DFT results

clean Ru(0001), H2O adsorbed on a full inhibitor layer of ethanol (bound by EtOH → C2H5O* + ½ H2; 5.7 per nm²), 1.57 nm² cell; r²SCAN+rVV10 (remark: includes a rearrangement of the surface); d(O_ads–Ru_surf), shortest 2.14 Å; d(H_ads–O_surf), shortest 1.30 Å; largest O-H bond stretch on adsorption 16 %; net molecular charge in the adsorbed state (Bader partitioning) 0.04 e